Simulation summary

We ran r2SCAN on a neutral Ni-on-Zn antisite defect (Ni_Zn) in ordered Mg0.5Zn0.5Ni2 [F-43m] (24-atom cell) and found that its density of states within about 0.4 eV of the Fermi level is 0.985 states/eV per atom.

When a substitutional Mn impurity at the Ir site (Mn_Ir) (site 1 of 2) in Ti6Ir7Al16 [Fm-3m] (1 in 7) is calculated with r2SCAN, the density of states within about 0.4 eV of the Fermi level is 0.482 states/eV per atom, the spin polarisation near the Fermi level is -22.81 %, the net spin moment of the cell is 4.065 μB and the largest spin moment on one atom is 2.745 μB.

We ran r2SCAN+SOC on a neutral Pd-on-Cu antisite defect (Pd_Cu) in Ca2Pd2Cu [Immm] (30-atom cell) and found that its density of states within about 0.4 eV of the Fermi level is 0.349 states/eV per atom.

We ran r2SCAN+SOC on Zr4AlGe7 [C2] and found that its density of states within about 0.4 eV of the Fermi level is 0.217 states/eV per atom.

When a neutral Mg-on-In antisite defect (Mg_In) in Mg3Pt3In2 [P63/mcm] (32-atom cell) is calculated with r2SCAN-L, the density of states within about 0.4 eV of the Fermi level is 0.364 states/eV per atom.

We ran HSE06 on Ba2RuIrGa6 [Fm-3m] and found that its density of states within about 0.4 eV of the Fermi level is 0.318 states/eV per atom.

We ran HSE06 on a neutral missing Si atom (V_Si) (site 1 of 2) in ordered Mg0.5Zn1.5RhSi [P3m1] (32-atom cell) and found that its density of states within about 0.4 eV of the Fermi level is 0.201 states/eV per atom.

When a neutral missing C atom (V_C) (site 2 of 4) in MoSi3C4 [P1] (32-atom cell) is calculated with SCAN+rVV10 (remark: doubtful: the cells may differ in a second way, such as a distortion that only some of them made, so their differences needn't come from the stated change), the density of states within about 0.4 eV of the Fermi level is 0.249 states/eV per atom.

When a substitutional Cd impurity at the Mg site (Cd_Mg) in CaMgScIn [F-43m] (1 in 8) is calculated with vdW-DF3-opt2, the density of states within about 0.4 eV of the Fermi level is 0.694 states/eV per atom.

When a substitutional Al impurity at the Zn site (Al_Zn) in Ni6Zn2C [Fm-3m] (1 in 8) is calculated with PBEsol, the density of states within about 0.4 eV of the Fermi level is 0.378 states/eV per atom.

We ran LDA on Mg2CdSc3Ta3 [Fmm2] (remark: doubtful: the average over energy may be far from the value at the Fermi level itself, and can even change the other way) and found that its density of states within about 0.4 eV of the Fermi level is 0.701 states/eV per atom.

We ran BEEF-vdW on a neutral missing Al atom (V_Al) (14-fold site) in Ru2NiCuAl2 [P4mm] (24-atom cell) and found that its density of states within about 0.4 eV of the Fermi level is 1.008 states/eV per atom.

When a neutral Ti-on-Al antisite defect (Ti_Al) in TiGaAl [I41/amd] (24-atom cell) is calculated with LDA, the density of states within about 0.4 eV of the Fermi level is 0.568 states/eV per atom.

When AmO2 [Fm-3m] is calculated with HSE06 (remark: doubtful), the density of states within about 0.4 eV of the Fermi level is 0.449 states/eV per atom and the spin polarisation near the Fermi level is 100 %.

We ran r2SCAN+D3(BJ) on a neutral S-on-Sn antisite defect (S_Sn) (site 1 of 4) in ordered SnS1.75Te0.25 [Pm] (24-atom cell) and found that its density of states within about 0.4 eV of the Fermi level is 0.108 states/eV per atom.

We ran r2SCAN on a substitutional Ir impurity at the Al site (Ir_Al) in cubic TiAl3 (1 in 24) and found that its density of states within about 0.4 eV of the Fermi level is 0.438 states/eV per atom.